{"compound": "EuZnSi", "space_group": "P63/mmc", "method": "HSE", "density of states within about 0.2 eV of the Fermi level [states/eV per atom]": 0.150, "spin polarisation near the Fermi level [%]": 79.92, "largest spin moment on one atom [μB]": 6.971}
{"compound": "AuInSn", "space_group": "F-43m", "method": "GGA-PBEsol", "density of states within about 0.2 eV of the Fermi level [states/eV per atom]": 0.346, "mean Fermi velocity [10⁵ m/s]": 10.68, "shear modulus (Hill average) [GPa]": 16.80, "Young's modulus (Hill average) [GPa]": 46.90, "elastic constant C11 [GPa]": 99.32, "elastic constant C12 [GPa]": 62.58}
{"compound": "AuLaPdTi2", "space_group": "I4mm", "system": "on the lattice of LaTi2PdRh", "method": "MS-B86bl", "density of states within about 0.2 eV of the Fermi level [states/eV per atom]": 1.097}
{"compound": "CGe3Si2Sn2", "space_group": "Amm2", "system": "at 4 GPa", "method": "HSE", "density of states within about 0.2 eV of the Fermi level [states/eV per atom]": 0.069}
{"compound": "HfTi2O", "space_group": "Cmmm", "method": "LDA", "density of states within about 0.2 eV of the Fermi level [states/eV per atom]": 0.505, "mean Fermi velocity [10⁵ m/s]": 3.433}
{"compound": "ZrNiAl-type RuScSi", "method": "HSE", "density of states within about 0.2 eV of the Fermi level [states/eV per atom]": 0.133}
{"compound": "Sb2V", "space_group": "I4/mcm", "system": "on the lattice of FeSb2", "method": "r²SCAN", "density of states within about 0.2 eV of the Fermi level [states/eV per atom]": 0.731}
{"compound": "CuRhScZr", "space_group": "F-43m", "system": "at 6 GPa", "method": "r2SCAN+D3(BJ)-ATM", "density of states within about 0.2 eV of the Fermi level [states/eV per atom]": 0.664, "mean Fermi velocity [10⁵ m/s]": 4.333}
{"compound": "MnPt5", "space_group": "Cmmm", "method": "GGA-PBEsol", "density of states within about 0.2 eV of the Fermi level [states/eV per atom]": 1.070, "spin polarisation near the Fermi level [%]": 23.84, "largest spin moment on one atom [μB]": 3.720}
{"compound": "Pt5SbZr", "space_group": "P4/mmm", "method": "GGA-PBEsol", "density of states within about 0.2 eV of the Fermi level [states/eV per atom]": 0.498, "shear modulus (Hill average) [GPa]": 56.37, "Young's modulus (Hill average) [GPa]": 154.4, "elastic constant C11 [GPa]": 266.1, "elastic constant C12 [GPa]": 179.5, "elastic constant C13 [GPa]": 154.6}
{"compound": "CdY2Ag", "space_group": "P4/mmm", "method": "MS2", "density of states within about 0.2 eV of the Fermi level [states/eV per atom]": 0.834, "mean Fermi velocity [10⁵ m/s]": 3.366}
{"compound": "Mn2OsSn", "space_group": "F-43m", "system": "on the lattice of Mn2FeSn", "method": "GGA-PBEsol", "remark": "doubtful", "density of states within about 0.2 eV of the Fermi level [states/eV per atom]": 0.421, "mean Fermi velocity [10⁵ m/s]": 2.616, "spin polarisation near the Fermi level [%]": 86.79, "largest spin moment on one atom [μB]": 2.717}
{"compound": "NbTi3Zn2", "space_group": "P4/mmm", "method": "WC", "density of states within about 0.2 eV of the Fermi level [states/eV per atom]": 1.040}
{"compound": "AlCa2Zn2", "space_group": "Immm", "method": "LDA", "density of states within about 0.2 eV of the Fermi level [states/eV per atom]": 0.489}
{"compound": "CaCu4P2", "space_group": "R-3m", "method": "r²SCAN", "density of states within about 0.2 eV of the Fermi level [states/eV per atom]": 0.186}
{"compound": "MgSc2HfN4", "space_group": "P2/m", "method": "optB88-vdW", "density of states within about 0.2 eV of the Fermi level [states/eV per atom]": 0.032}
{"compound": "AgBiIn2Sn", "space_group": "P3m1", "method": "HSE", "density of states within about 0.2 eV of the Fermi level [states/eV per atom]": 0.403}
{"compound": "LaMnSi3", "space_group": "I4mm", "method": "HSE", "density of states within about 0.2 eV of the Fermi level [states/eV per atom]": 0.331, "shear modulus (Hill average) [GPa]": 59.01, "Young's modulus (Hill average) [GPa]": 149.2, "elastic constant C11 [GPa]": 202.5, "elastic constant C12 [GPa]": 59.15, "elastic constant C13 [GPa]": 67.95}
{"compound": "AgGaSc", "space_group": "P-6m2", "method": "AM05", "density of states within about 0.2 eV of the Fermi level [states/eV per atom]": 0.717, "mean Fermi velocity [10⁵ m/s]": 4.297}
{"compound": "Sr2IrCd", "space_group": "Cm", "system": "+0.75% biaxial strain in the (001) plane", "method": "r²SCAN", "density of states within about 0.2 eV of the Fermi level [states/eV per atom]": 0.691, "mean Fermi velocity [10⁵ m/s]": 4.206, "energy relative to the unstrained cell [meV/atom]": 1.312, "mean in-plane stress, positive in tension [GPa]": 0.784}
{"compound": "Al4HfNb", "space_group": "F-43m", "method": "HSE", "density of states within about 0.2 eV of the Fermi level [states/eV per atom]": 0.361}
{"compound": "Mn3Ni", "space_group": "Pm-3m", "method": "HSE", "remark": "doubtful: a missing or small moment may come from starting with too little spin, or none", "density of states within about 0.2 eV of the Fermi level [states/eV per atom]": 0.589}
{"compound": "HfS6V2", "space_group": "P-31m", "method": "rVV10", "density of states within about 0.2 eV of the Fermi level [states/eV per atom]": 0.572, "spin polarisation near the Fermi level [%]": 92.56, "largest spin moment on one atom [μB]": 1.018}
{"compound": "NTaTe", "space_group": "R-3m", "method": "rev-vdW-DF2", "density of states within about 0.2 eV of the Fermi level [states/eV per atom]": 0.306}